First-principles data

Within GFN1-xTB (tight binding), 3R-niobium diselenide (remark: doubtful: it relaxed to a cell whose proportions differ from the given one's by over 8%) is found to have an elastic stiffness constant C33 of 187.1 GPa, an elastic stiffness constant C44 of 2.89 GPa and a Hill-averaged Poisson ratio of 0.409.

Within r2SCAN, ScCo₂AlGa (space group Cmmm) (1/1 superlattice) is found to have a volumetric mass density of 5.766 g/cm3, an average nearest-neighbor distance of 2.434 angstrom, a lattice constant a of 5.619 angstrom, a b lattice parameter of 9.469 angstrom, a c of 5.619 angstrom and a mean separation ⟨d⟩ between gallium and its 5 closest neighbors of 2.314 angstrom.

Within PBEsol, AgPtCu₂ (space group P2/m) (1/1 superlattice) is found to have a DOS near EF (about ±0.4 eV) of 0.378 states/eV per atom.

Within rSCAN, TlKS (space group Pnma) (remark: doubtful: it includes the strain energy of another functional's geometry) is found to have a ΔHf of -0.86 eV/atom.